Calculated properties

GGA-PBE run on Bi3AsO7 (#2), +1% biaxial strain parallel to (001) finished: longest As–X distance (X = first-shell neighbor) = 1.980 Å, ε⊥ (normal to the (001) plane) = -0.570 %
PBEsol+D3(BJ) run on bismuth antimonide Bi3Sb (#160), +1% biaxial strain parallel to (0001) finished: atomic volume = 32 A^3/atom